Computed values

| Crystal | Space group | System | Method | Remark | Surface energy γ [J/m^2] |
|---|---|---|---|---|---|
| Nb₃Zr₆C₂N₇ | R3̄m, rhombohedral | (011̄5) face | r²SCAN | - | 2.18 |
| cubic CuCs₂SbCl₆ | - | (100) face | r²SCAN | - | 0.20 |
| Ni₂Gd₂O₅ | P4/mmm, tetragonal | (102) face | r²SCAN+U | perhaps lowered by a distortion | 0.74 |
| VRuLi₂O₆ | Pc, monoclinic | (110) face | r²SCAN | may be polar | 1.04 |
| Pd₁₂Mn₃Ta | P4/mmm, tetragonal | (100) face | r²SCAN | - | 1.83 |
| AlPtSr | P6̄m2, hexagonal | (112̄3) face | r²SCAN | - | 0.84 |
| VN | I4/mmm, tetragonal | (001) face | r²SCAN | perhaps lowered by a distortion | 1.54 |
| Mn4CoAu | P42/mmc | (210) surface | r²SCAN | - | 1.67 |
| Mn₄Nb₄TaP₄ | I4/m, tetragonal | (110) face | r²SCAN | - | 1.89 |
| MnV₅Nb₂SiB₄ | I4cm, tetragonal | (110) face, treated as non-magnetic | r²SCAN | - | 3.37 |
| Rh₂Y₃Sb₃ | Cmcm, orthorhombic | (010) face | r²SCAN | - | 0.76 |
| Ti3N2 | R-3c | (11-26) surface | r²SCAN | - | 2.46 |
| TcPtO₄ | I4₁md, tetragonal | (101) face | r²SCAN | - | 1.37 |
| Cs2CdGe4 | Fddd | (012) surface | r²SCAN | - | 0.15 |
| Be₂La₂GeSi | Imm2, orthorhombic | (101) face | r²SCAN | - | 1.34 |
| Ti4MoNi3 | Pmm2 | (110) surface, no spin | r²SCAN | perhaps lowered by a distortion | 1.95 |
| T2-MgAl2C2 | P-3m1 | (01-11) surface | r²SCAN+rVV10 | - | 1.78 |
| MnNi2 | I4/mmm | (103) surface | r²SCAN | - | 2.04 |
| Mo₂Fe₂Cs₄O₁₁ | P2₁/m, monoclinic | (001) face | r²SCAN | - | 0.17 |
| VFeCs₂Se₄ | P4₂22, tetragonal | (102) face | r²SCAN+rVV10 | may be polar | 0.46 |
| SmGdCrNiSi4 | Pmmn | (103) surface | r²SCAN | - | 1.46 |
| BeV₅Nb₂SiB₄ | P4/mcc, tetragonal | (102) face | r²SCAN | - | 3.20 |
| RuFe₃Y₂ | R3̄m, rhombohedral | (101̄1) face | PBEsol | - | 1.94 |
| IrFeMn₂ | P3₁21, trigonal | (022̄1) face | r²SCAN | - | 1.97 |